Simulation summary

Within rev-vdW-DF2, the band of the bend of GeH bonded to Cl and two Si (the higher in wavenumber of 2 such; one mode per cell) at the reacting site before the step Cl* + H* → HCl(g) (with one atom from each of two neighbouring top atoms that aren't dimerised (GeH-Cl and GeH-H); each site atom also has an outer H) on otherwise H-covered Si(001)-2×1 (2.4 nm² cell) (remark: not checked against measurements) is found to have an infrared intensity per cell for polarization perpendicular to the surface of 7.9 km/mol.
The reaction O-H* + MoCl5 → O-MoCl4* + HCl at a full inhibitor layer of (dimethylamino)trimethylsilane (bound by SiMe3(NMe2) + H* → SiC3H9* + C2H7N; 2.5 per nm²), less one molecule per cell, on non-crystalline HfO₂ with 6.7 surface OH groups per square nanometer (1.19 nm² cell, gas at 10 Pa) was studied in transition-state theory on optB88-vdW//r2SCAN+rVV10 (remark: not checked against measurements; from a constrained structure, not a true saddle; one patch of a glass that a learned potential made; the true top may be higher; with estimated vibrations), where its Arrhenius parameter E_a for the rate constant from the adsorbed state at 400 °C equals 1.85 eV, its log10 k_fwd (k_fwd in s⁻¹, adsorbed reactant) at 400 °C equals -0.6 and its log10 of the reaction probability per surface collision at 400 °C equals -4.5.